Computed values

HfZr2B2 (C2/m, No. 12); HSE12s; density of states within about 0.4 eV of the Fermi energy: 0.431 states/eV per atom
Ti3Ta2NbMn3Ru3 (Cmm2, No. 35); AM05; density of states within about 0.4 eV of the Fermi energy: 0.360 states/eV per atom
Hf5S3Se5Te2 (P3m1, No. 156), (0001) biaxial strain, ε = +3%; DFT (LDA); density of states within about 0.4 eV of the Fermi energy: 0.216 states/eV per atom
B2 InPd; DFT-PBEsol (remark: doubtful); density of states within about 0.4 eV of the Fermi energy: 0.370 states/eV per atom
Rh3Co2 (I4/mmm); DFT-PBEsol; density of states within about 0.4 eV of the Fermi energy: 1.505 states/eV per atom; spin polarization P close to the Fermi level: -2.91 %; max. atomic spin moment ms: 1.462 μB
MoSi2-type Ti2Zn; DFT-PBEsol; density of states within about 0.4 eV of the Fermi energy: 0.936 states/eV per atom; frequency of the highest optical mode at Γ in the computed cell: 280.2 cm⁻¹
TaNbCo4B4 (Cmmm, No. 65); DFT (LDA); density of states within about 0.4 eV of the Fermi energy: 0.613 states/eV per atom
Ta3Nb2Mo (Cmmm, No. 65); DFT (r2SCAN); density of states within about 0.4 eV of the Fermi energy: 1.123 states/eV per atom; frequency of the highest optical mode at Γ in the computed cell: 214.2 cm⁻¹; mixing enthalpy with respect to Cmmm Nb5Mo and Cmmm Ta5Mo: -15.74 meV/atom